Task: estimate the DFT (PBE) result for Pd2TeS3 (P21) (remark: doubtful: the cell and its end members may not have kept one structure).
Answer: energy relative to the composition-weighted average of PdTe2 and PdS2 in their Pa-3 forms 96.36 meV per atom

Task: estimate the DFT (PBE) result for the (11-20) hexagonal cadmium telluride surface (9.4 Å film).
Answer: mean distance to the closest neighbouring atom 2.811 Å, film thickness measured between the outermost atomic centers 7.440 Å and shortest nearest-neighbor distance 2.791 Å

Task: estimate the DFT (PBEsol) result for In4 K1 Na3 Te8 (P422).
Answer: electron effective mass m* 0.21 m₀

Q: What does BLYP give for a neutral vacant Ta site (next to 4 Ge, 2 Si and 6 Ta) in ordered TaSi0.5Ge0.5 (Pmm2) (32-atom cell, from the pure elements) (remark: doubtful: it includes the strain energy of another functional's geometry)?
A: The formation energy E_f is 0.90 eV.

Task: estimate the HSE06@PBE result for the (11-20) As1 Br1 Na1 Y1 surface (R3m) (8.2 Å film).
Answer: ionization potential 4.64 eV

Q: What does r2SCAN meta-GGA give for beta-tin nitride?
A: The volume is 16.6 Å3/atom.

Task: estimate the DFT (PBE) result for the (11-20) Al1 Ta1 surface (R-3m) (5.8 Å film).
Answer: work function Φ 3.83 eV

Task: estimate the DFT (PBEsol) result for a (010) film of Al3 Zn2 (about 14 Å thick ({110} on the underlying cubic axes), with In for the outermost Al) (remark: doubtful).
Answer: near-Fermi-level density of states (DOS, window half-width ≈ 0.2 eV) 0.388 states/eV per atom

Task: estimate the PBE+D3(BJ) result for the (001) Cd2 I1 P3 surface (C2/c) (7.4 Å film).
Answer: ionization potential 4.76 eV

Task: estimate the r²SCAN+rVV10 result for cubic Laves phase SrPd2 (Fd-3m) (remark: doubtful: it includes the strain energy of another functional's geometry).
Answer: enthalpy of formation -0.66 eV atom⁻¹

Q: What does r²SCAN+rVV10 give for a neutral B antisite on the Zn site in B1 Mg6 N1 Zn2 (P4/mmm) (40-atom cell)?
A: The near-Fermi-level density of states (DOS, window half-width ≈ 0.4 eV) is 0.294 states/eV per atom.

Q: What does DFT-LDA give for a (110) film of iron monoaluminide (about 8 Å thick)?
A: The total magnetic moment per atom is 0.69 μB per atom.

Task: estimate the DFT (PBE) result for the (100) Bi1 Sb1 Se3 surface (Pnma) (11.6 Å film).
Answer: ionization potential 5.32 eV

Task: estimate the DFT-LDA result for a sheet of Hf1 S1 Te1 (C2/m) (2 layers).
Answer: work function Φ 5.17 eV

Q: What does DFT (PBE) give for Mn incorporated on the Mo sublattice in Ga1 Mo4 S8 (F-43m) (1 in 8) (remark: doubtful)?
A: The near-Fermi-level density of states (DOS, window half-width ≈ 0.4 eV) is 0.221 states/eV per atom and the DOS spin polarization near E_F is -18.15 %.

Q: What does DFT (PBEsol) give for a neutral Hf interstitial in monoclinic HfO2 (P21/c) (24-atom cell)?
A: The theoretical largest energy gap near the Fermi level is 2.251 eV and the theoretical energy separation between the highest filled and lowest empty states is 0.298 eV.
Measurements on undoped HfO2 (monoclinic, P21/c) find a band gap of 5.7 eV.

Task: estimate the DFT (PBE) result for the (10-10) surface of TiMoN2 (P-3m1) (4.9 Å film).
Answer: work function Φ 4.37 eV

Task: estimate the DFT (PBE) result for CsCl-type cesium auride.
Answer: a-axis lattice constant 4.372 Å, ρ 6.556 g/cm3, mean distance to the closest neighbouring atom 3.786 Å and shortest nearest-neighbor distance 3.786 Å
Experiment gives CsAu (Pm-3m) a = 4.263 Å (CsCl type) and a density of 7.065 g/cm³ (CsCl type).

Q: What does revPBE give for the (10-10) wurtzite cadmium sulfide surface (14.6 Å film)?
A: The ionization potential is 5.94 eV.
Experiment gives CdS (P63mc) an ionisation energy of 7.21 eV.

Q: What does r2SCAN meta-GGA give for the (110) fcc platinum surface (8.4 Å film) (remark: doubtful: it includes the strain energy of another functional's geometry)?
A: The E_surf is 2.14 J/m^2.
Measurements on Pt (Fm-3m) find a mean surface energy of 2.28 J/m² (solid at melting point).

Task: estimate the DFT (PBEsol) result for a (110) film of Co1 Ti1 (about 8 Å thick).
Answer: work function Φ 4.16 eV

Task: estimate the DFT (PBEsol) result for F substituting for O in a sheet of Tl2O (1 in 12) (remark: doubtful).
Answer: work function Φ 3.78 eV

Q: What does PET-MAD-S 1.6 (machine-learned potential) give for F4 Pb1 Sn1 (P4/mmm)?
A: The volume is 16.8 Å3/atom.

Q: What does HSE06 hybrid DFT give for ordered MgS0.5Te0.5 (P3m1)?
A: The theoretical lowest direct band-gap energy E_dir is 2.456 eV.

Task: estimate the DFT (PBE) result for the (010) Co1 Ge1 Ni1 Si1 surface (Pmc2_1) (11.6 Å film).
Answer: work function Φ 4.00 eV

Task: estimate the DFT (PBE) result for Cs2MgTiBr6 (P-3m1).
Answer: ρ 3.921 g/cm3, mean distance to the closest neighbouring atom 2.939 Å, a-axis lattice constant 7.822 Å, cell length c 6.534 Å, mean interatomic distance between titanium and its 8 nearest neighbouring atoms 2.839 Å and mean interatomic distance between magnesium and its 8 nearest neighbouring atoms 2.841 Å

Q: What does DFT (PBEsol) give for SrCaH4 (Pmc21)?
A: The enthalpy of formation is -0.60 eV atom⁻¹.

Task: estimate the DFT (PBE) result for a neutral vacant O site (site 4 of 4) in Ge1 O8 Si1 Sn2 (Cmm2) (24-atom cell, from the pure elements) (remark: doubtful: it includes the strain energy of another functional's geometry).
Answer: formation energy E_f 3.98 eV

Q: What does EAM (force field) give for TiW4 (Fmmm)?
A: The VRH shear modulus G is 118.8 GPa and the E_VRH is 306.6 GPa.

Q: What does DFT (PBEsol) give for the (010) Ag1 Ga1 Se1 Te1 surface (Cm) (5.9 Å film) (remark: doubtful: the cells may differ in a second way, such as a distortion that only some of them made, so their differences needn't come from the stated change)?
A: The work function Φ is 4.67 eV.

Q: What does DFT-LDA give for Mn3Pd3Si2Ge (P-6)?
A: The near-Fermi-level density of states (DOS, window half-width ≈ 0.4 eV) is 0.530 states/eV per atom, the DOS spin polarization near E_F is -48.72 % and the maximum atom-resolved spin moment is 2.983 Bohr magnetons.

Task: estimate the DFT-LDA result for a sheet of CaH2O2 (P-3m1) (1 layer).
Answer: theoretical electronic band gap 4.49 eV